crystal & space group & theory & remark & heat of formation [eV per atom] & measured \\
\hline
GeSi3O8 & C2 & DFT-LDA & - & -2.7 & - \\
Ta$_{2}$CrC$_{3}$ & Immm, No. 71 & RPBE & doubtful: it includes the strain energy of another functional's geometry & -0.4 & - \\
Li2PbHfSe4 & Pmm2 & DFT (PBEsol) & - & -1.0 & - \\
WSnSe$_{4}$ & P$\bar{6}$m2, No. 187 & LAK & doubtful: it includes the strain energy of another functional's geometry & -0.1 & - \\
Mg$_{3}$SeTe$_{2}$ & P3m1, No. 156 & DFT (PBEsol) & - & -0.9 & - \\
InBN2 & P-6m2 & SevenNet-l3i5 (machine-learned potential) & doubtful: it includes the strain energy of another functional's geometry & 1.1 & - \\
VS$_{2}$ & Pnnm, No. 58 & DFT (r2SCAN) & doubtful: it includes the strain energy of another functional's geometry & -1.0 & - \\
ordered InTe$_{0.5}$Se$_{0.5}$ & R3m, No. 160 & PBE+D3(BJ) & - & -0.4 & - \\
CdHgBr4 & P-4m2 & PBE+D3(BJ) & - & -0.8 & - \\
NbMoB$_{4}$ & Pmmm, No. 47 & DFT (PBEsol) & - & -0.6 & - \\
Hg3 S1 Se1 Te1 & P3m1 & SevenNet-0 (machine-learned potential) & - & -0.2 & - \\
SiO$_{2}$ & I4$_{1}$/amd, No. 141 & SevenNet-0 (machine-learned potential) & - & -2.6 & SiO2 (α): formation enthalpy = -910.7 kJ/mol (single crystal, 298.15 K, calorimetry) \\
HfZrTaNb$_{2}$N$_{5}$ & Imm2, No. 44 & DFT (r2SCAN) & doubtful: it includes the strain energy of another functional's geometry & -1.5 & - \\
LaCu$_{2}$ & P6/mmm, No. 191 & DFT (r2SCAN) & - & -0.2 & - \\
TaMnPb2Si2 & C2/m & DFT (PBE) & doubtful: it includes the strain energy of another functional's geometry & 0.4 & - \\
PbRuO$_{3}$ & Pm$\bar{3}$m, No. 221 & DFT (r2SCAN) & - & -1.1 & - \\
YCuSe$_{2}$ & P2$_{1}$/c, No. 14 & DFT (PBEsol) & - & -1.3 & - \\
Pd$_{2}$GeBi & Cm, No. 8 & PET-MAD-S 1.6 (machine-learned potential) & - & -0.2 & - \\
Au$_{2}$CuInSn$_{4}$ & Pmn2$_{1}$, No. 31 & DFT (PBEsol) & - & -0.1 & - \\
Ti$_{3}$Hf$_{2}$W$_{3}$Si$_{8}$ & Pmm2, No. 25 & PET-OMat-S (machine-learned potential) & - & -0.3 & - \\
Mn6Pt5Cu & Pmmm & SCAN & doubtful: it includes the strain energy of another functional's geometry & -0.6 & - \\
ordered Hf$_{0.5}$Zr$_{0.5}$SiO$_{4}$ & I$\bar{4}$m2, No. 119 & DFT (PBE) & - & -3.1 & - \\
ordered Zr$_{0.5}$Ti$_{0.5}$PtSi$_{2}$ & Pm, No. 6 & PET-MAD-S 1.6 (machine-learned potential) & - & -0.7 & - \\
Al4PAs2Sb & P3m1 & DFT-LDA & - & -0.4 & - \\